the reaction MoI* → Mo* + I* on Mo(321) was studied in RPBE//rev-vdW-DF2 (remark: this method puts whole depositions too far uphill), where its reaction energy for separately adsorbed reactants and products equals 0.13 eV.
The reaction Ru(tmm)(CO)3 → C7H5O3Ru* + H* (by C-H scission; Ru(tmm)(CO)3 = tricarbonyl(trimethylenemethane)ruthenium) at a full inhibitor layer of 1,2,4-triazole (bound by triazole → C2H3N3*; 3.8 per nm²), less one molecule per cell, on clean ruthenium (0001) surface (1.57 nm² cell) was studied in optB88-vdW//r2SCAN+rVV10 (remark: not checked against measurements; the inhibitors move aside, over an unknown barrier), where its ΔE, separated reactants → adsorbed products equals -1.39 eV.